Simulation summary

interstitial H in amorphous In2O3 (in cells of 150 atoms), charge -1, hydroxyl O bonded to In at 2.05 and 2.09 Å, next O at 1.42 Å from H
functional: r²SCAN
remark: a learned potential made the glass; this method's wavenumbers just missed their lab check
harmonic O–H bond-stretching wavenumber: 2748 cm⁻¹
r(O–H): 1.007 angstrom
net atomic charge of H from Bader analysis: 0.63 e

amorphous indium tungsten oxide (In:W = 14:1 in atomic ratio) with interstitial hydrogen, -1 charge, hydroxyl H on an O linked to In at 2.19, 2.19, 2.44 Å, next O at 2.05 Å from H
functional: r²SCAN
remark: a learned potential made the glass; this method's wavenumbers just missed their lab check
harmonic O–H bond-stretching wavenumber: 3485 cm⁻¹
r(O–H): 0.979 angstrom
net atomic charge of H from Bader analysis: 0.60 e

H_i in a-In-Sn-Zn-O (In:Sn:Zn = 1:1:1), charge +1, hydroxyl O bonded to Zn at 2.04 Å and Sn at 2.29 and 2.32 Å, next O at 1.96 Å from H
functional: r²SCAN
remark: a learned potential made the glass; this method's wavenumbers just missed their lab check
harmonic O–H bond-stretching wavenumber: 3447 cm⁻¹
r(O–H): 0.982 angstrom
net atomic charge of H from Bader analysis: 0.61 e

H_i in a-In-Hf-Zn-O (In:Hf:Zn = 3:1:2), charge +1, hydroxyl O bonded to Zn at 1.97 Å and In at 2.18 and 2.52 Å, next O at 1.68 Å from H
functional: r²SCAN
remark: a learned potential made the glass; this method's wavenumbers just missed their lab check
harmonic O–H bond-stretching wavenumber: 3204 cm⁻¹
r(O–H): 0.992 angstrom
net atomic charge of H from Bader analysis: 0.62 e